Computed values

Crystal; Space group; System; Method; Result
ZnSi2; P63/mmc; -; r2SCAN+D4; average volume per atom 23.1 A^3/atom
Ni₆SiO₈; Fm-3m, No. 225; (211) slab; r2SCAN+U; E_surf 2.08 J/m²